HISS predicts that a near-interface As dangling-bond trap with Al, Ga and In back bonds (one of each) for Al2O3 on As-terminated In0.5Ga0.5As(001) (1.0 Å into the In0.5Ga0.5As from interface 2, the lower As-terminated (001) face of In0.5Ga0.5As against Al2O3, total charge 0, reaction: As-H + HCl → As-Cl + H2) (remark: one path at one site in one model; an end point may not be fully relaxed; not checked against measurements) has a relative energy of the initial configuration (zero: neutral passivated defect alone + gaseous HCl) of 1.53 eV and a ΔE_rxn (separated reactants → separated products) of 0.43 eV.